## Ir₅RhSi₄ in C2/m, no. 12, +2.4% biaxial strain in the (001) plane
PET-OMat-S (machine-learned potential) results
strain energy: 25.16 meV atom⁻¹
mean in-plane stress σ∥ (positive = tensile): 11.23 GPa

## C11b Cr2Al in I4/mmm, +1.6% biaxial strain in the (110) plane, other dimensions held
MACE-MPA-0 (machine-learned potential) results
strain energy: 7.529 meV atom⁻¹
mean in-plane stress σ∥ (positive = tensile): 5.694 GPa

## Mg₂Sn₂P₃As in C2, no. 5, +1.5% biaxial strain in the (001) plane
PBEsol+D3(BJ) results
strain energy: 3.045 meV atom⁻¹
mean in-plane stress σ∥ (positive = tensile): 1.308 GPa

## Fe₃Ge in Pm3̄m, no. 221, -3% uniaxial strain along [111], other dimensions held
BEEF-vdW results
remark: doubtful
strain energy: 11.16 meV atom⁻¹

## TaVGa in Imma, no. 74, +1% biaxial strain in the (100) plane, other dimensions held
MACE-MPA-0 (machine-learned potential) results
strain energy: 3.794 meV atom⁻¹
mean in-plane stress σ∥ (positive = tensile): 3.847 GPa

## TaRhCo in P63/mmc, +3% biaxial strain in the (0001) plane, other dimensions held
MACE-MPA-0 (machine-learned potential) results
strain energy: 46.92 meV atom⁻¹
mean in-plane stress σ∥ (positive = tensile): 16.31 GPa

## orthorhombic LaScO₃, +2.4% uniaxial strain along [010]
PBEsol results
strain energy: 4.415 meV atom⁻¹
uniaxial stress (+ tensile, − compressive): 4.393 GPa

## CuAlTe₂ in R3m, no. 160, +4.5% uniaxial strain along [1-100], other dimensions held
HSE06 results
strain energy: 14.72 meV atom⁻¹
uniaxial stress (+ tensile, − compressive): 3.645 GPa

## NbSi2 in Cmcm, -1.2% biaxial strain in the (001) plane
MACE-MPA-0 (machine-learned potential) results
strain energy: 2.829 meV atom⁻¹
mean in-plane stress σ∥ (positive = tensile): -2.540 GPa

## Ga₂AlBP₄ in Amm2, no. 38, -3% uniaxial strain along [010]
PBEsol results
strain energy: 8.674 meV atom⁻¹
uniaxial stress (+ tensile, − compressive): -5.223 GPa

## LaAuSn in P6₃mc, no. 186, +2% biaxial strain in the (0001) plane
OFR2 results
strain energy: 9.035 meV atom⁻¹
mean in-plane stress σ∥ (positive = tensile): 2.766 GPa

## GaAl₃P₂Sb₂ in P4̄m2, no. 115, +2% uniaxial strain along [001]
r²SCAN+D4+SOC results
strain energy: 2.149 meV atom⁻¹
uniaxial stress (+ tensile, − compressive): 1.457 GPa